DFT results

[r2SCAN+rVV10] OH-terminated α-cristobalite SiO₂(101) with 4.9 single Si-OH groups per nm², band of the bend of OH bonded to Al and Si (one mode per cell) at the reacting site after the step O-SiMe3* + AlMe2(OiPr) → O-AlMe(OiPr)* + SiMe4 (earlier: SiMe3(NMe2) binds at O-H and loses NMe2 as HNMe2), cell area 1.6 nm² (remark: not checked against measurements; the product may have lower forms): I_IR per cell (E ⊥ surface) = 210 km/mol